DFT-LDA predicts that 1T-PtSe2 [P-3m1] has a DOS within ~0.2 eV of EF of 0.255 states/eV per atom.
r²SCAN predicts that a (001) slab of cubic Mn (manganese metal) [Fm-3m, cubic] (14.0 Å thick film) (remark: doubtful) has a DOS within ~0.2 eV of EF of 1.483 states/eV per atom.
r²SCAN gives TiTa2W3 [P2/m] a DOS within ~0.2 eV of EF of 0.901 states/eV per atom.
GGA-PBE gives a (100)-oriented orthorhombic PtNiGe surface [Pmmn, orthorhombic] (5.6 Å thick film) a DOS within ~0.2 eV of EF of 0.583 states/eV per atom.